| Compound | Space group | Case | Method | Remark | Result |
|---|---|---|---|---|---|
| Mg3ZrTa2Zn3Sn3 | P-1 | - | DFT (PBEsol) | - | mean Ta–neighbor distance (12 nearest neighbors) 2.943 Å |
| 3R-NbSe2 | R3m | Ta substituting for Nb, 14.3% Ta | rVV10 | doubtful: the cells may differ in a second way, such as a distortion that only some of them made, so their differences needn't come from the stated change | density of states N(E) averaged over approximately EF ± 0.4 eV 0.739 states/eV per atom |
| Ta3NbW8 | P3m1 | neutral W vacancy (site 2 of 8), 36-atom cell, from the pure elements | GAM | doubtful: it includes the strain energy of another functional's geometry | defect formation energy 6.49 eV |
| BaSbO2Cl | Cmcm | (100) surface, 8.7 Å film | hybrid DFT (HSE06) | - | EA 3.59 eV |
| MgHgZnS3 | Imm2 | (0 1 0) face, 8.0-Å-thick slab | hybrid DFT (HSE06) | - | EA 3.84 eV |
| ScOI | - | ultrathin sheet | DFT (r2SCAN) | - | ionisation energy 6.05 eV |
| Ta4W3Ir | Pmmm | Nb incorporated on the Ta sublattice (next to 2 Ir and 6 W), 1 of 16 replaced | DFT (r2SCAN) | - | a 3.234 Å; lattice parameter b 4.540 Å; unit-cell parameter c 9.053 Å; average nearest-neighbor distance at the 8-coordinate dopant site 2.785 Å; change in average atomic volume 0.024 % |
| Cs2SnCl2I2 | I4/mmm | - | DFT (r2SCAN) | - | E_form -1.63 eV atom⁻¹ |
| InGa2Al5N8 | P3m1 | neutral N monovacancy (site 7 of 8), supercell size: 64 atoms | DFT (PBEsol) | - | calculated largest spacing between adjacent energy levels near the Fermi level 0.938 eV; calculated E_gap (HOMO-LUMO) 0.000 eV |
| double perovskite MgLa2GeO6 | - | Li incorporated on the Mg sublattice, 1 of 7 replaced | DFT (PBEsol) | - | calculated largest spacing between adjacent energy levels near the Fermi level 4.408 eV; calculated E_gap (HOMO-LUMO) 0.000 eV |
| MoPd2 | Cmcm | (100) surface, 8.2 Å film | DFT (PBEsol) | - | density of states N(E) averaged over approximately EF ± 0.2 eV 1.368 states/eV per atom |
| Y2CI2 | R-3m | neutral C monovacancy, supercell size: 35 atoms | rVV10 | - | calculated largest spacing between adjacent energy levels near the Fermi level 0.479 eV; calculated E_gap (HOMO-LUMO) 0.000 eV |